Simulation summary

zinc-blende BP (F-43m), (110) surface, 14.4 Å film | PET-MAD-S 1.6 (machine-learned potential) | surface energy 2.13 J/m²
L21 NbCo$_2$Al, (110) face, 4.2 Å thin film | HSE06 (remark: doubtful: it includes the strain energy of another functional's geometry) | surface energy 2.63 J/m²
TiNbMoCo (Imm2), (100) surface, 6.4 Å film | r2SCAN (remark: doubtful: it includes the strain energy of another functional's geometry) | surface energy 2.49 J/m²
D024 ZrPd$_3$ (P6$_3$/mmc, #194), (0001) face, 11.5 Å thin film | WC (remark: doubtful: it includes the strain energy of another functional's geometry) | surface energy 1.89 J/m²